Simulation summary

Within r²SCAN+rVV10//rev-vdW-DF2, the reaction Ti(N(CH3)2)2Cl2* + H* → Ti(N(CH3)2)Cl2* + HN(CH3)2* on Si-terminated C54-TiSi2(111) (remark: this method puts whole depositions too far uphill) is found to have an energy of reaction with all species adsorbed separately of 0.23 eV. wurtzite Al0.75Sc0.25N containing 8.33 at.% boron relative to total cations (zero pressure, one Al32Sc12B4N48 SQS) was studied in LDA, where its clamped static relative permittivity perpendicular to the c axis equals 10.25 and its ε_∥(0) for E ∥ c at fixed strain equals 12.81. Within harmonic transition-state theory on RPBE//rev-vdW-DF2, the reaction cyclo[CH(SiI3)CHCHCHCH]* → cyclo[CH(SiI2)CHCHCHCH]* + I* on Si-terminated Mo3Si(110) is found to have a log10 of the forward rate constant in s⁻¹ at 200 °C of 7.4, a log10 of the forward rate constant in s⁻¹ at 300 °C of 8.3, a log10 of the forward rate constant in s⁻¹ at 400 °C of 9.0, a common logarithm of the rate constant of the back reaction in s⁻¹ per site, at 300 °C and unit coverages of 4.4 and a log10 of the reactive sticking probability at 300 °C of -5.6. Within r2SCAN, an In atom (neighbours O at 2.12, 2.13, 2.16, 2.22 and 2.54 Å; H at 2.03 Å; nearest metal Zn at 3.00 Å; 2.03 Å from the defect) at an O vacancy holding one H (charge +1; as H on metal; the missing O was bonded to 3 In; nearest metals In at 2.0 Å, In at 2.2 Å, In at 2.3 Å, Ga at 3.2 Å and Zn at 3.6 Å) in amorphous InGaZnO4 of low density (4.75 g/cm³) (remark: such values missed their lab check, which had only other elements; a learned potential made the glass) is found to have a ¹¹⁵In quadrupole coupling C_Q (eQV_zz/h) of 234 MHz and a η (EFG) of 0.34. Within transition-state theory on r²SCAN+rVV10, the reaction HfCp(NMe2)3 → C11H22HfN3* + H* (by C-H scission; HfCp(NMe2)3 = (cyclopentadienyl)tris(dimethylamido)hafnium) at a full inhibitor layer of butylphosphonic acid (bound by BuPO3H2 → PC4H10O3* + ½ H2; 5.4 per nm²) on bare (110) face of tungsten (1.48 nm² surface unit cell, gas-phase pressure of 10 Pa) (remark: not checked against measurements; a surface atom is drawn up, over an unknown barrier; from a constrained structure, not a true saddle; the final products' energy is unknown; with estimated vibrations) is found to have a log10 of the net rate per site in s⁻¹ at 150 °C, for this reaction in the absence of competing ones of -118.8, a log10 of the net rate per site in s⁻¹ at 250 °C, for this reaction in the absence of competing ones of -97.5 and a log10 of the net rate per site in s⁻¹ at 350 °C, for this reaction in the absence of competing ones of -83.0. the reaction CH3C(CH2)CH2* → tmm* + H* on Ru(10-15) (tmm: trimethylenemethane) was studied in rev-vdW-DF2, where its length of the breaking C-H bond in the transition state equals 1.48 Å, its magnitude of the imaginary frequency at the transition state in the rigid-slab approximation equals 682 1/cm, its net Bader charge of the adsorbate at the transition state equals -0.32 e and its ΔZPE‡ (forward) equals -0.12 eV. Within optB88-vdW//rev-vdW-DF2, C2H4 on CH3C/Rh(111) at a precoverage of 6.0 CH3C/nm² (lateral cell area: 1.01 nm²) (remark: the same calculation in rev-vdW-DF2 missed its lab check on clean surfaces) is found to have a ΔE_ads (negative for stable adsorption) of -0.90 eV and a coverage-induced change in adsorption energy from the clean surface (positive if weaker) of 0.33 eV. Within RPBE//rev-vdW-DF2, Al(CH3)3 adsorbed on Mo(110) with an Br precoverage of 5.3 nm⁻² (lateral cell area: 1.12 nm²) (remark: the same calculation in rev-vdW-DF2 missed its lab check on clean surfaces; the layer rearranges into a higher form than its reference, and a lower one may exist; an adsorbed state may be short-lived) is found to have a ΔE_ads (negative for stable adsorption) of 0.65 eV and a coverage-induced change in adsorption energy from the clean surface (positive if weaker) of 1.22 eV. Within DD-RSH-CAM, an interstitial K atom (K(i)) in low quartz (SiO2) (remark: a lower state may be missing; a further charge may be stable; this method missed its lab check) is found to have a highest stable charge state of 1 e and a lowest charge state that is stable of 0.00 e. Within PBEsol + Boltzmann transport with a constant relaxation time, Nb5Pt3O (P63/mcm) (r2SCAN lattice parameters and atomic positions) (remark: the same calculation in r2SCAN missed its lab check on Hall coefficients for a constant mean free path; the mean Hall coefficient's sign depends on the scattering that is assumed; may not be converged; so anisotropic that a polycrystal's value can lie far from the mean) is found to have a 295 K ordinary Hall coeff. (low field, B along a, − for electrons, + for holes) of -0.150 ×10⁻¹⁰ m³/C, a normal Hall coefficient at 295 K in a weak magnetic field parallel to c (negative for n-type conduction) of 1.51 ×10⁻¹⁰ m³/C and an ordinary Hall coefficient R_0 in the weak-field limit at 295 K, averaged over directions (negative for electron-like carriers) of 0.405 ×10⁻¹⁰ m³/C. MgCu2-type YNi2 (r2SCAN lattice parameters and atomic positions) was studied in HSE06, where its average Fermi velocity equals 5.21 ×10⁵ m/s. Within LC-ωPBE-D3(BJ)/SMD//B3LYP-D4, OH⁻-mediated Si–N bond breaking in the Si(NHSiH3)(OH)2-NHSiH3 cluster model of silicon nitride in water (3 additional explicit water molecules, 1 M etchant, associative pathway, not the lowest path found) (remark: this method missed its lab check; ωB97M-V's Si-N barriers are far below those from measured etch rates) is found to have a ΔG‡(25 °C, largest rise from reactants or any earlier minimum) of 68.9 kJ/mol. A free-standing 0.83 nm diameter [110] nanowire of Nb (Im-3m) (14 atoms/cell, 300 K, I ∥ wire axis) was studied in RPBE on rescaled r²SCAN geometries (remark: not checked against measurements; functionals differ widely on its moments), where its ballistic quantum conductance at ΔE_F = -0.2 eV equals 5.46 G₀, its ballistic quantum conductance at ΔE_F = -0.1 eV equals 6.15 G₀, its ballistic quantum conductance at ΔE_F = +0.1 eV equals 5.60 G₀ and its ballistic quantum conductance at ΔE_F = +0.2 eV equals 5.47 G₀. Si–O bond cleavage in Si(OSiH3)2(OH)-OSiH3 (SiO2 cluster model) by HF with H3PO4 in aqueous solution (3 additional explicit water molecules, 1 M preassociated etchant, associative pathway) was studied in r²SCAN-D4/SMD//B3LYP-D4 (remark: this method missed its lab check), where its ΔG‡(25 °C, largest rise from reactants or any earlier minimum) equals 53.9 kJ/mol and its log10 of the per-bond transition state theory rate in s⁻¹ at 25 °C with 1 M preformed etchant complex equals 3.3. RuSi (Pm-3m) (tensile axis ∥ [110], all other σ_ij = 0) was studied in PBEsol (remark: past the first instability in r2SCAN), where its true tensile stress at 7.5% strain equals 18.5 GPa, its true tensile stress at 10% strain equals 23.4 GPa, its true tensile stress at 12.5% strain equals 27.2 GPa, its true tensile stress at 15% strain equals 30.1 GPa, its true tensile stress at 17.5% strain equals 32.2 GPa and its true tensile stress at 20% strain equals 33.6 GPa. A Cl atom (bonded to Cl, and to Hf of the surface) of intact adsorbed Cl2 on OH-terminated m-HfO2(-111) (terminal OH: 2.3 nm⁻², bridging OH: 2.3 nm⁻²) (0.76 nm⁻² coverage) was studied in r²SCAN on r²SCAN+rVV10 geometries (remark: less sure, as electrons probably drifted into a level that the hole pulls down), where its net Bader charge of the core-ionized chlorine atom, core-hole charge included equals 0.37 e and its increase in the adsorbate's Bader electron population with the core hole (an overestimate of the charge transfer) equals 0.42.